Simulation summary

- loss of one H atom from adsorbed SiH3N(CH3)2 to the Mo(111) surface, leaving SiH2N(CH3)2* and H*: harmonic transition-state theory on RPBE//rev-vdW-DF2 (remark: it probably has a faster way to split) log10 k_fwd (s⁻¹) at 200 °C 12.9, log10 k_fwd (s⁻¹) at 300 °C 12.9, log10 k_fwd (s⁻¹) at 400 °C 12.9, log10 of the reverse rate constant in s⁻¹ at 300 °C, per site at unit coverages -0.1, log10 of the reaction probability per gas-surface collision at 300 °C 0.0
- reaction Ru(CF3C(O)CC(CF3)O)(hfac)* → Ru(hfac)* + CF3C(O)CC(CF3)O* on Ru(0001), hfac: hexafluoroacetylacetonate: harmonic transition-state theory on RPBE//rev-vdW-DF2 (remark: the barrier may be too low, as DFT didn't follow the whole path; DFT didn't follow the whole path) log10 k_fwd (s⁻¹) at 200 °C 4.5, log10 k_fwd (s⁻¹) at 300 °C 6.1, log10 k_fwd (s⁻¹) at 400 °C 7.3, log10 of the reverse rate constant in s⁻¹ at 300 °C, per site at unit coverages 6.7